MACE-MPA-0 (machine-learned potential) run on Hf2ZrNbO8 (R3m) finished: formation energy = -3.31 eV per atom
DFT-r2SCAN run on ordered Sn0.3Si0.2Ge0.5 (R3m, no. 160) finished: formation energy = 0.09 eV per atom